| Compound | Symmetry | Case | Functional | Remark | Electron affinity [eV] | lab value |
|---|---|---|---|---|---|---|
| lead tin telluride PbSnTe₂ | R3̄m | (112̄0)-oriented surface, 8.9-Å-thick slab | DFT-PBE | - | 3.88 | - |
| ordered Mg₀.₅Cd₀.₅O(110) surface | P4/mmm | 4.6-Å-thick slab | HSE06@PBE | - | 3.62 | - |
| barium lead tin fluoride BaPbSn₂F₈ | - | neutral fluorine vacancy (VF) (site 4 of 4) in a sheet, supercell of 24 atoms | HSE03 | doubtful | 2.01 | - |
| lithium vanadium aluminum oxide Li₂VAlO₄ | Pmmn | (100)-oriented surface, 10.1-Å-thick slab | DFT-HSE06 | - | 1.40 | - |
| corundum-type In₂S₃(101̄1) surface | - | 8.2-Å-thick slab | PBE0@PBE | - | 4.86 | - |
| lead cadmium telluride PbCdTe₂ | R3̄m | (112̄0)-oriented surface, 6.6-Å-thick slab | DFT-PBEsol | - | 4.56 | - |
| pyrite-type PdSe₂(010) surface | - | 6.4-Å-thick slab | DFT-r2SCAN | - | 5.22 | PdSe2 (Pbca): electron affinity 4.35 eV (nanostructure, 10.5 nm thick nanosheet) |
| SnGeSeTe | Pmc2₁ | freestanding sheet, 2L | rev-vdW-DF2 | doubtful | 3.69 | - |
| SiO₂(110) surface | C222₁ | 12.9-Å-thick slab | PBE+D3(BJ) | - | 4.42 | SiO2 (phase not stated): electron affinity 0.9 eV |
| Ruddlesden-Popper Ba₂PbO₄(001) surface | I4/mmm | 13.3-Å-thick slab | DFT-PBEsol | - | 2.52 | - |
| CdBiO₂Cl | - | neutral bismuth vacancy (VBi) in a sheet, supercell of 20 atoms | DFT-PBEsol | doubtful | 6.31 | - |
| B1 ZnO(001) surface | - | 10.7-Å-thick slab | HSEsol | - | 3.84 | ZnO (wurtzite, P63mc): electron affinity 4.35 eV |